Computed values

Ir on Zr's site in ZrO2 [P42/nmc] was studied in DD-RSH-CAM (remark: a further charge may be stable), where its q$_{max}$ (stable charge states) equals 7 e and its lowest stable charge state equals -3 e.

Within HSE, C in an interstitial position in Al$_{7}$ScN$_{8}$ [Cm, monoclinic] (an ordered alloy) (remark: a lower state may be missing; this method missed its lab check) is found to have a q$_{max}$ (stable charge states) of 4 e and a lowest stable charge state of -2 e.

Interstitial F in AlSb [F-43m] was studied in HSE (remark: a lower state may be missing; this method missed its lab check), where its q$_{max}$ (stable charge states) equals 1 e and its lowest stable charge state equals -1 e.

Sc on W's site in 2H-WS2 [P63/mmc] was studied in r2SCAN+rVV10 with HSE06 band edges (remark: this method missed its lab check), where its q$_{max}$ (stable charge states) equals 0.00 e.

Within r2SCAN+rVV10 with HSE06 band edges, Cl substituting for S in wurtzite cadmium monosulfide [P6$_{3}$mc, hexagonal] (remark: this method missed its lab check) is found to have a q$_{max}$ (stable charge states) of 1 e and a lowest stable charge state of 0.00 e.

Within dielectric-dependent range-separated hybrid r2SCAN, Bi on W's site in free-standing monolayer 2H-WSe2 is found to have an upper end of the range of stable charges of 1 e and a most negative stable charge state of -2 e.

Mg in an interstitial position in 4H-carborundum was studied in HSE (remark: a further charge may be stable; a lower state may be missing; this method missed its lab check), where its q$_{max}$ (stable charge states) equals 2 e and its lowest stable charge state equals 0.00 e.

Within DD-RSH-CAM, H substituting for O in o-hafnium(IV) oxide [Pca2$_{1}$, orthorhombic] (on the 4a site with 4 Hf + 3 O neighbours at a mean 2.33 Å) (remark: the carriers may be the host's own; a further charge may be stable; this method missed its lab check) is found to have a q$_{max}$ (stable charge states) of 1 e and a lowest stable charge state of -1 e.

Mo on B's site in h-BN [P63/mmc] was studied in r2SCAN+rVV10 with HSE06 band edges, where its q$_{max}$ (stable charge states) equals 2 e.

As in an interstitial position in tellurantimony (diantimony tritelluride) was studied in r2SCAN+rVV10 with HSE06 band edges (remark: a further charge may be stable; a lower state may be missing; this method missed its lab check), where its q$_{max}$ (stable charge states) equals 0.00 e and its lowest stable charge state equals -1 e.

Within r2SCAN with HSE06 band edges, Pb substituting for Zn in dizinc stannate [P4$_{1}$22, tetragonal] (on the 4c site with 4 O neighbours at a mean 1.99 Å) (remark: a further charge may be stable) is found to have a q$_{max}$ (stable charge states) of 2 e and a lowest stable charge state of 0.00 e.

H substituting for O in rutile germanium(IV) oxide was studied in HSE (remark: a further charge may be stable; this method missed its lab check), where its q$_{max}$ (stable charge states) equals 1 e and its lowest stable charge state equals 0.00 e.

O substituting for N in α-trisilicon tetranitride (on the 6c site with 3 Si neighbours at a mean 1.73 Å) was studied in HSE (remark: this method missed its lab check), where its q$_{max}$ (stable charge states) equals 1 e and its lowest stable charge state equals -1 e.

Within HSE, Pb substituting for Ga in α-gallium sesquioxide [R$\bar{3}$c, rhombohedral] (remark: a further charge may be stable; this method missed its lab check) is found to have a q$_{max}$ (stable charge states) of 1 e and a lowest stable charge state of -1 e.

As in an interstitial position in IGZO [R3m, rhombohedral] was studied in r2SCAN with HSE06 band edges (remark: a lower state may be missing; the guest may have taken a host atom's site), where its q$_{max}$ (stable charge states) equals 5 e.

Within HSE, an Y substitutional in carbon [Fd$\bar{3}$m, cubic] (remark: a charge may not be stable; not checked against measurements) is found to have a q$_{max}$ (stable charge states) of 2 e.

Within r2SCAN with HSE06 band edges, Ga on Bi's site in Aurivillius-phase SrBi2Ta2O9 [Cmc21] (remark: a further charge may be stable; a charge may not be stable) is found to have a q$_{max}$ (stable charge states) of 0.00 e.

Within DD-RSH-CAM, Co substituting for In in AlIn$_{3}$As$_{4}$ [P$\bar{4}$3m, cubic] (an ordered alloy) (remark: a further charge may be stable; this method missed its lab check) is found to have a q$_{max}$ (stable charge states) of 0.00 e and a lowest stable charge state of -1 e.

Within DD-RSH-CAM, P substituting for B in cubic boron monoarsenide [F$\bar{4}$3m, cubic] is found to have a q$_{max}$ (stable charge states) of 2 e and a lowest stable charge state of 0.00 e.

Within r2SCAN+rVV10 with HSE06 band edges, Cu substituting for Mo in 3R-moly disulfide (remark: this method missed its lab check) is found to have a q$_{max}$ (stable charge states) of 0.00 e and a lowest stable charge state of -2 e.

Li in an interstitial position in sapphire (aluminum(III) oxide) was studied in DD-RSH-CAM (remark: a lower state may be missing; this method missed its lab check), where its q$_{max}$ (stable charge states) equals 1 e and its lowest stable charge state equals 0.00 e.